First-principles data

Calculations on a free-standing Hf$_{0.5}$Zr$_{0.5}$O$_2$ slab (parent phase: polar orthorhombic Pca21, orientation: (110), cation layers: 8) (polar c axis, layer-by-layer Hf/Zr ordering, 1 adsorbed HCl per face per 37 Å² surface unit cell) with one-shot HSE06 on r²SCAN+rVV10 orbitals and geometries (remark: not checked against measurements) yield a surface energy σ (mean of both faces, relative to the crystal and free HCl at 0 K) of 0.5 J/m^2, a total energy referenced to the bulk monoclinic (P21/c) crystal and isolated HCl molecules at T = 0 K of 205.1 meV per cation, an E(parent bulk) − E(monoclinic P21/c bulk) of 66.7 meV per cation and an adsorption energy per HCl relative to the bare film (negative if favorable) of -2.552 eV.

With LDA on r²SCAN+rVV10 geometries, we obtain for a free-standing (110) film of 8 cation layers cut from monoclinic (P21/c) ZrO2 (with 1 × (O replaced by NH) on each face per 39 Å² cell) (remark: not checked against measurements) a surface energy σ (mean of both faces, relative to the crystal and free NH3 and H2O at 0 K) of 2.0 J/m^2, an energy above the monoclinic bulk (space group P21/c), with NH$_3$ and H$_2$O referenced to the free molecules at 0 K of 607.2 meV per cation and a reaction energy relative to the bare film per O replaced by NH, with NH$_3$ consumed and H$_2$O released (negative if favorable) of 1.097 eV.

Calculations on a free-standing HfO$_2$ slab (parent phase: polar orthorhombic Pca21, orientation: (001), cation layers: 12) (c as the polar axis, 1×2 slab, 1 O²⁻ removed from the negative side and placed on the positive side in each 52 Å² cell) with one-shot HSE06 on r²SCAN+rVV10 orbitals and geometries (remark: not checked against measurements) yield a surface energy σ (mean of both faces) of 1.9 J/m^2, an E − E(bulk monoclinic P21/c) of 330.1 meV per cation and an E(parent bulk) − E(monoclinic P21/c bulk) of 71.9 meV per cation.